DFT results

We ran SOGGA on a zinc atom occupying a copper lattice site (site 1 of 2) in copper bismuth selenide (Cu3BiSe4) (Pmn21) (1 of 12 replaced) (remark: doubtful: it includes the strain energy of another functional's geometry) and found that its substitution energy is -0.79 eV.

When a cadmium atom occupying a copper lattice site (site 2 of 3) in Co-Ni-Cu compound CoNi3Cu4 (P4mm) (1 of 16 replaced) is calculated with rVV10 (remark: doubtful: it includes the strain energy of another functional's geometry), the substitution energy is 0.53 eV.